{"compound": "MnSe3O9", "space_group": "Cc, No. 9", "method": "r²SCAN+U", "E above hull [meV atom⁻¹]": 116, "calculated density [g/cm³]": 3.53}
{"compound": "Ba6Ru2ON6", "space_group": "R-3, No. 148", "method": "r²SCAN", "u_rms,∥c(Ba, 298 K) [Å]": 0.120, "root mean square atomic displacement (Ba, ⊥ c, 298 K) [Å]": 0.102, "u_rms,∥c(Ru, 298 K) [Å]": 0.096, "root mean square atomic displacement (Ru, ⊥ c, 298 K) [Å]": 0.081, "u_rms,∥c(O, 298 K) [Å]": 0.113, "root mean square atomic displacement (O, ⊥ c, 298 K) [Å]": 0.102}